First-principles data

HSE06@PBE gives a nanosheet of ordered Sn0.5Ge0.5C a computed largest spacing between adjacent energy levels near the Fermi level of 2.604 eV and a computed energy of the lowest unoccupied state relative to the highest occupied state of 2.604 eV. MACE-MPA-0 (machine-learned potential) predicts that neutral interstitial Mg in MgS2SeZn2 (space group P3m1) (24-atom cell, from the pure elements) has a formation energy of 1.48 eV. r2SCAN meta-GGA gives a nanosheet of gallium(II) selenide an electron affinity (EA) of 3.57 eV. In the lab, Ti (P63/mmc) shows a mean surface energy of 1.7 J/m². DFT (PBEsol) predicts that hcp titanium(11-20) surface (5.9 Å film) (remark: doubtful: it includes the strain energy of another functional's geometry) has a γ_surf of 2.28 J m-2. revPBE predicts that In2AlAsSb2 (space group Cm) (remark: doubtful: it includes the strain energy of another functional's geometry) has a ΔE_f of -0.19 eV atom⁻¹. DFT (PBEsol) gives a (110) slab of cubic diamond (carbon) (18.9 Å film, hydrogen-capped) an electron affinity (EA) of 0.95 eV. HSE06@PBE predicts that a neutral Mo-on-W antisite (site 1 of 2) in a sheet of W2MoS6 (27-atom cell) has an ionisation energy of 5.95 eV. In the lab, bulk AgGaS2 (I-42d) shows a band gap of 2.73 eV. PBE0@PBE predicts that chalcopyrite silver thiogallate(110) surface (6.1 Å film) has a computed direct band gap of 3.766 eV.